| Formula | Space group | Case | Method | Remark | Result |
|---|---|---|---|---|---|
| amorphous In-Ga-Zn-O (In:Ga:Zn = 5:1:3) | - | Zn atom (bonded to 4 O at 1.93 to 2.03 Å), non-defective cell, melt-quench realization 6 | r²SCAN with semicore states | such values missed their lab check; a learned potential made the glass | ⁶⁷Zn quadrupolar coupling constant C_Q -14.1 MHz |
| amorphous In-Ga-Zn-O (In:Ga:Zn = 2:1:2) | - | O atom (bonded to 2 In and 1 Zn; 3.34 Å from the defect) at an O vacancy (charge +2; the missing O was bonded to 3 In; nearest metals In at 2.3 Å, In at 2.4 Å, In at 2.5 Å, Zn at 3.2 Å and In at 3.4 Å) | HSE06 on r²SCAN geometries | such values missed their lab check; a learned potential made the glass; includes a lasting rearrangement of the glass | ¹⁷O quadrupolar coupling constant C_Q 4.63 MHz |
| adsorbate-free Ta (110) facet | - | surface Ta atom (bonded to H and 10 Ta, and to C and Cl of the adsorbate; 0.1 Å above the adsorbate-free surface's top heavy atom) beside reacted AlMe2Cl (split into C2H5Al (on Ta), H (on Ta) and Cl (on Ta)), adsorbate coverage of 0.81 per nm² | RPBE ΔSCF on r²SCAN+rVV10 geometries | its lab check passed, but had no case like this; other products may be lower | EB(Ta 4f7/2) (EF = 0, calibrated to one experimental line) 22.38 eV; Ta 4f7/2 relative binding energy (substrate line set to zero) 0.82 eV |
| amorphous In-Ga-Zn oxide (In:Ga:Zn = 10:1:1) | - | In atom (bonded to 6 O; 3.65 Å from the defect) at an O vacancy with one H 3.3 Å away (charge -1; as H on metal; the missing O was bonded to 2 Ga and 1 Zn; the metals nearest to the vacant site are Ga at 1.6 Å, In at 2.0 Å, Ga at 2.2 Å, Zn at 3.3 Å and In at 3.7 Å) | DFT (r2SCAN) | such values missed their lab check, which had only other elements; a learned potential made the glass; it may ionize in a larger cell; metals trap two of the electrons, and in HSE06 such forms are almost never as stable as charge +1; includes a lasting rearrangement of the glass | quadrupole coupling constant C_Q of ¹¹⁵In 284 MHz; quadrupolar asymmetry parameter ηQ 0.22 |
| amorphous In-Ga-Zn-O (In:Ga:Zn = 3:1:1) | - | O atom (bonded to 2 In, 1 Ga and 1 Zn; 3.94 Å from the defect) at interstitial H (charge -1; as a hydroxyl; nearest metals Ga at 2.4 Å, Zn at 2.5 Å, In at 2.6 Å, In at 2.8 Å and In at 2.9 Å) | DFT (r2SCAN) | not checked against measurements; a learned potential made the glass; it may ionize in a larger cell; metals trap two of the electrons, and in HSE06 such forms are almost never as stable as charge +1; includes a lasting rearrangement of the glass; without the cell's charged background, about 0.2 eV higher per unit of positive charge; with the core hole its sign may differ | O 1s binding energy shift in the initial-state approximation, relative to the O mean in the pristine film 0.19 eV; initial-state O 1s core-level binding energy shift relative to the same atom in the defect-free structure -0.06 eV |
| Al-terminated θ-CuAl2(110) / 7 atomic planes of N-terminated rock-salt TaN(111) / Al-terminated θ-CuAl2(110) junction | - | stacking sequence from the bottom, 3:7:3 surface-cell match, coherency strain at most 2.1%, relative azimuthal rotation of close-packed rows between neighbours 17° then 17° | RPBE | the same calculation in r2SCAN missed its lab check; an idealized interface; a layer is distorted or partly rebuilt; counted to the lower form of the bare face | Wad of the TaN on the lower CuAl2 0.48 J/m^2; interfacial work of adhesion, TaN to upper CuAl2 0.54 J/m^2 |
| amorphous In-Ga-Zn-O (In:Ga:Zn = 2:1:3) | - | Ga atom (bonded to 4 O; to 5 O without the defect; 3.08 Å from the defect) at interstitial H (charge +1; as a hydroxyl; nearest metals Zn at 2.4 Å, Ga at 2.4 Å, In at 2.4 Å, Zn at 2.6 Å and In at 2.7 Å) | DFT (r2SCAN) | not checked against measurements; a learned potential made the glass; includes a lasting rearrangement of the glass; without the cell's charged background, about 0.2 eV higher per unit of positive charge; with the core hole its sign may differ | Ga 1s binding energy shift in the initial-state approximation, relative to the Ga mean in the pristine film 0.23 eV; initial-state Ga 1s core-level binding energy shift relative to the same atom in the defect-free structure 0.15 eV |
| amorphous In-Ga-Zn-O (In:Ga:Zn = 1:4:1) | - | In atom (bonded to 5 O; to 4 O without the defect; 2.12 Å from the defect) at an O vacancy (charge +2; the missing O was bonded to 1 In and 2 Ga; nearest metals Ga at 2.1 Å, In at 2.1 Å, Ga at 2.6 Å, Ga at 3.0 Å and In at 3.5 Å) | LAK on r²SCAN geometries | such values missed their lab check, which had only other elements; a learned potential made the glass | quadrupole coupling constant C_Q of ¹¹⁵In 108 MHz |
| a shorted capacitor of polar (Pca21) ZrO2 (001) between W(110) electrodes | - | 8 cation planes thick, bcc W strained to fit the film, abrupt single-domain model, polarization counted from cubic fluorite, with 1/2 O removed and 1/2 N added for each outermost cation at its top interface, polarized toward the top interface, at the interface that the polarization points toward | r²SCAN+rVV10 | not checked against measurements | areal density of Zr(film)–W(electrode) contacts 28.8 per nm²; shortest contact distance between film Zr and electrode W atoms 2.77 Å; avg. contact length, film Zr to electrode W 3.24 Å |
| TaC | Fm-3m | vacancy-mediated migration of calcium, occupying the Ta lattice site, associated with a missing Ta atom | PBEsol on r²SCAN geometries | not checked against measurements; a saddle isn't fully relaxed; activation energies built on it missed their lab check | activation energy for migration in three dimensions 5.74 eV; E_saddle,max (solute hops) − E_min (solute–vacancy pair) 4.38 eV |
| ZnO | - | defect pair of silver incorporated on the zinc sublattice and sodium incorporated on the zinc sublattice, charge -1, spin 1/2, about Cs symmetry, nucleus: Ag with 4 O at 2.02 to 2.26 Å, part of the defect and with the most spin | hybrid DFT (HSE06) | sensitive to the k-mesh | ∫(ρ↑ − ρ↓) dV over the atom's Voronoi cell 0.431 electrons; s-orbital spin population in the atom's PAW sphere 0.002 electrons; local p-channel spin population (PAW-sphere projection) 0.004 electrons; d-projected spin magnetization within the atom's PAW sphere 0.399 electrons |
| a-InZnO (In:Zn = 2:1) | - | In atom (neighbours O at 2.12, 2.13, 2.20, 2.22, 2.25 and 2.42 Å; nearest metal In at 3.25 Å), non-defective cell, melt-quench realization 8 | LAK ΔSCF on r²SCAN geometries | not checked against measurements; a learned potential made the glass | core-electron binding energy shift ΔCEBE of In 3d from the In mean in the defect-free film 0.09 eV |
| densified a-SiO2 with one extra Ga atom | - | charge q = +3, EF − E_VBM = Eg/2, mean of the per-cell minimum-energy sites | PBEsol on r²SCAN geometries | not checked against measurements; the glass is a bond-switching model | insertion energy relative to bulk Ga 5.38 eV; solution energy (atomic Ga reference) 2.32 eV |
| Ta_Mo defect in freestanding single-layer 2H-MoS2 at −2% biaxial strain | - | - | r²SCAN+rVV10 | a lower bound, as the guest's own compounds aren't counted; not checked against measurements | defect formation energy in the neutral charge state, Mo-rich limit, bulk bcc Ta as the Ta reservoir -0.12 eV; defect formation energy in the neutral charge state, S-rich limit, bulk bcc Ta as the Ta reservoir -2.86 eV |
| vacancy on an As site with H incorporated, near the interface of Al2O3 on In0.5Ga0.5As(001) with As termination | - | 1.1 Å beneath the top (001) surface of In0.5Ga0.5As, As-terminated, in contact with Al2O3, interface 1 | hybrid DFT (HSE06) | one site in one model; not checked against measurements | passivation reaction energy relative to H2 molecules, with the Fermi level at In0.5Ga0.5As midgap (negative if exothermic) -0.58 eV |
| hexagonal La2O3 | - | defect pair of hafnium incorporated on the lanthanum sublattice and interstitial hydrogen, charge -1, spin 1/2, about Cs symmetry, nucleus: Hf with 5 O at 2.05 to 2.12 Å and 1 H at 2.10 Å, part of the defect, 4.13 Å from the atom with the most spin | DD-PBE0 on HSE06 geometries | a lower, rearranged state exists; the cell is far too small for this state | ∫(ρ↑ − ρ↓) dV over the atom's Voronoi cell 0.003 electrons |
| substitutional Ti on the Ni site in amorphous Ni55W45 | - | unweighted average over sites | DFT (r2SCAN) | not checked against measurements; a learned potential made the glass; only 1 site gave a value; sites were chosen for an easy hop of the host's atom | migration barrier into a neighboring Ni vacancy 0.07 eV |
| reaction Ni(EtCp)2* → Ni(cyclo[C(CHCH3)CHCHCHCH])(EtCp)* + H* on Ni/Si-terminated NiSi(111) precovered with 3.9 CH3 per nm² | - | surface cell area 1.54 nm² | harmonic transition-state theory on r²SCAN+rVV10//rev-vdW-DF2 | the same calculation in rev-vdW-DF2 missed its lab check on clean surfaces' barriers; may be too fast, as any rise to the separated fragments isn't counted | log10 of the forward rate coefficient in s⁻¹ at 200 °C 4.2; log10 of the forward rate coefficient in s⁻¹ at 300 °C 5.8; log10 of the forward rate coefficient in s⁻¹ at 400 °C 7.0 |
| Si on Hf's site near the interface of orthorhombic Hf0.5Zr0.5O2(100) on amorphous SiO2 | - | 0.1 Å into the amorphous SiO2 from interface 1, at a site bonded to 6 O | hybrid DFT (HSE06) | one site in one model; includes a wider rearrangement of the stack; not converged with the cell's size; this method missed its lab check | defect charge transition energy (0/-2) above the valence band edge of orthorhombic Hf0.5Zr0.5O2 5.05 eV; trap depth ε(0/-2) below the o-Hf0.5Zr0.5O2 CBM 0.52 eV; ε(0/-2) − E_VBM, a-SiO2 5.61 eV; Ec − E(0/-2), amorphous SiO2 1.86 eV |
| Au(111) (clean surface) | - | ordered monolayer of the carboxylic acid C7HF5O2 (R-COOH → RCOO* + ½ H2, R = pentafluorophenyl), grafting density 2.75 molecules/nm², 1 per simulation cell | rev-vdW-DF2 | not checked against measurements; without the herringbone reconstruction | average reaction energy per adsorbate (uncoated surface and gas as reference, negative = favourable) 0.01 eV; monolayer formation energy per unit area from the uncoated surface and the gas (negative if favourable) 0.0 eV/nm²; work function Φ of the uncoated substrate 5.48 eV |
| adsorbate-free Rh (111) facet | - | Co atom (bonded to 3 C and Co, and to Rh of the surface) of intact adsorbed dicobalt hexacarbonyl tert-butylacetylene, adsorbate coverage of 1.01 per nm² | PBEsol ΔSCF on r²SCAN+rVV10 geometries | not checked against measurements; partly dissociated, with a bond stretched by over 18%; at best metastable, as a reacted form is lower; less sure for a transition metal in a compound | core-level Co 2p3/2 binding-energy shift (relative to Co bonded to 5 C and Co in gaseous CCTBA, after adding the adsorbate-free surface's work function) -2.80 eV |
| monoclinic ZrO2 | P21/c | Hf on Zr's site next to interstitial O, charge +1, spin 1/2, about C1 symmetry, nucleus: O with 1 O at 1.37 Å, 2 Zr at 2.19 to 2.58 Å and 1 Hf at 2.81 Å, part of the defect and with the most spin | hybrid DFT (HSE06) | this charge is never the stable one | isotropic hyperfine interaction with the oxygen-17 nucleus -45.2 MHz; ¹⁷O anisotropic hfi parameter (A∥ − a)/2 -103 MHz; ∫(ρ↑ − ρ↓) dV over the atom's Voronoi cell 0.560 electrons; s-orbital spin population in the atom's PAW sphere 0.009 electrons; local p-channel spin population (PAW-sphere projection) 0.508 electrons |
| alpha-quartz SiO2 | - | defect pair of aluminum incorporated on the silicon sublattice and zirconium incorporated on the silicon sublattice, overall spin moment 2 μB when the defect charge is +1, 1 μB when it is 0, metastable arrangement when it is +1 | hybrid DFT (HSE06) | the same atoms are lower as another defect; from an extrapolated curve; such values missed their lab check | ΔE_rel at q = +1, initial geometry q = 0 1.01 eV; Huang–Rhys factor on the q = +1 potential energy surface, starting from the q = 0 structure 30 |
| phosphorus-doped ZnSe (F-43m) with a dopant concentration of 6.9×10²⁰ atoms/cm³ (3.12% of the selenium replaced) | - | regularly spaced neutral dopants, constrained to the pristine r2SCAN cell, no SO coupling | DFT (r2SCAN) | not checked against measurements | ΔEV on doping (host-core aligned) 0.126 eV; spectral weight retained by the valence band edge 90 %; P share of the VB edge 8.6 %; change in CBM energy due to doping, with the host atom cores as reference 0.081 eV; unfolded spectral weight of the conduction band minimum 99 %; fraction of the conduction band edge state on phosphorus 1.5 % |